Computed values

Crystal, Symmetry, System, Functional, Remark, Result
rhombohedral SrCaIrRh3, R3m, -, MS-B86bl, doubtful: it includes the strain energy of another functional's geometry, enthalpy of mixing ΔH_mix from the R-3m end members Ca2IrRh3 and Sr2IrRh3 10.57 meV/atom
monoclinic zirconium tritelluride, P21/m, "point defect Hf_Zr, 1 out of 8", r2SCAN+D3(BJ), -, lattice constant a 5.899 Å; b 3.918 Å; c-axis length 10.21 Å; average bond length at the dopant site (8 nearest neighbors) 2.995 Å; atomic volume change ΔΩ/Ω_0 -0.161 %
tetragonal NiZrP2, P4/nmm, "(100) slab, 5.4 Å thick", r2SCAN, -, average nearest-neighbor distance 2.367 Å; film thickness (nucleus to nucleus) 3.755 Å; shortest interatomic distance d_min 2.138 Å
trigonal BaLaAl2Ge2, P-3m1, -, PBEsol, -, heat of formation -0.60 eV/atom